First-principles data

hydroxylated monoclinic HfO2(-111), with 2.3 terminal OH and 2.3 bridging OH per nm², reaction O-Hf(C5H5)(NMe2)2* + O3 → O-Hf(C5H5)(NMe2)(NMeCH2-OOOH)* (oxidant's insertion; following O-H* + HfCp(NMe2)3 → O-Hf(C5H5)(NMe2)2* + HNMe2; the grafted Hf is bonded to two O of the surface), 1.31 nm² cell; r²SCAN+rVV10; interatomic distance of the newly created C-O bond in the reaction product 1.48 Å; interatomic distance of the newly created H-O bond in the reaction product 0.97 Å
α-cristobalite SiO<sub>2</sub>(101) surface with a single-silanol density of 4.9 nm⁻², reaction O-Hf(C5H5)(NMe2)2* + O3 → O-Hf(C5H5)(NMe2)(NMeCH2-OOOH)* (oxidant's insertion; following O-H* + HfCp(NMe2)3 → O-Hf(C5H5)(NMe2)2* + HNMe2; the grafted Hf is bonded to one O of the surface), 1.63 nm² simulation cell; r²SCAN+rVV10; interatomic distance of the newly created C-O bond in the reaction product 1.47 Å; interatomic distance of the newly created H-O bond in the reaction product 0.98 Å